First-principles data

Calculations on Co2MgAsP (#8) with DFT-LDA yield a DOS within ~0.4 eV of E_F of 0.554 states/eV per atom.

With GGA-PBEsol, we obtain for V5Te8 (C2/m) a DOS within ~0.4 eV of E_F of 0.766 states/eV per atom, a spin polarization around the Fermi energy of 33.71 % and a largest atomic spin magnetic moment of 1.632 μB.

Calculations on Ni4PtRuSi6 (#25) with r²SCAN yield a DOS within ~0.4 eV of E_F of 0.229 states/eV per atom, a Voigt–Reuss–Hill shear modulus of 88.35 GPa, a modulus of elasticity (Hill average) of 230.6 GPa, a VRH Poisson's ratio of 0.305, a longitudinal acoustic velocity (polycrystalline average) of 6.301 km s⁻¹ and a v_t (polycrystal) of 3.338 km s⁻¹.

With r²SCAN, we obtain for ZrNbMn2 (I41/amd) (spins alternating (110) planes) a DOS within ~0.4 eV of E_F of 0.814 states/eV per atom and a largest atomic spin magnetic moment of 0.000 μB.